Calculated properties

In4BiSb3 in P-43m; MACE-MPA-0 (machine-learned potential); ΔE_mix vs. F-43m InSb and F-43m InBi: 2.543 meV/atom